Computed values

1. Ge4Zr5 (No. 193): HSE06 density of states within about 0.4 eV of the Fermi energy 0.388 states/eV per atom